Calculated properties

Calculations on AlMe2(OiPr) adsorbed on fluorinated rutile TiO2(110), with 5.2 terminal F and 5.2 bridging F per nm² (adsorbed as the whole molecule, 0.87 per square nanometre) with r²SCAN+rVV10 (remark: the surface is metastable, as it has a lower form; at best metastable, as a reacted form is lower in r2SCAN+rVV10; a bond of the surface opens) yield a shortest bond from adsorbate O to surface Ti of 1.90 Å, a shortest bond from adsorbate Al to surface F of 1.77 Å, a largest change in Al-O bond length on adsorption of 0.229 Å, a largest change in C-O bond length on adsorption of 0.077 Å and a largest change in Al-C bond length on adsorption of 0.011 Å.

Calculations on OH/TiC(100), clean surface (adsorbed as the whole molecule, 0.82 per square nanometre) with r²SCAN+rVV10 (remark: at best metastable, as a reacted form is lower in r2SCAN+rVV10) yield a shortest bond from adsorbate O to surface Ti of 1.85 Å and a largest change in O-H bond length on adsorption of -0.014 Å.